DFT results

DD-PBE0 on HSE06 geometries run on Si, point defect Ru_{i}, charge +1, spin 1/2, about D2d symmetry, nucleus: Si with 4 Si at 2.35 to 2.38 Å and 1 Ru at 2.77 Å, 2.77 Å from the atom with the most spin, mean of 2 alike (remark: rough, as it's sensitive to the k-mesh; the isotropic part lacks core polarization) finished: isotropic ²⁹Si hyperfine coupling a = -2.80 MHz, axial ²⁹Si hyperfine coupling b (A∥ = a + 2b) = -2.21 MHz
r²SCAN on HSE06 geometries run on 4H-SiC [P63mc, hexagonal], point defect Fe_{Si}, 4H polytype, charge -1, spin 5/2, on the hexagonal site of Si, about C3v symmetry, nucleus: Si with 4 C at 1.85 to 1.90 Å, 3.08 Å from the atom with the most spin, mean of 3 alike (remark: the isotropic part lacks core polarization) finished: isotropic ²⁹Si hyperfine coupling a = -3.36 MHz, axial ²⁹Si hyperfine coupling b (A∥ = a + 2b) = -0.64 MHz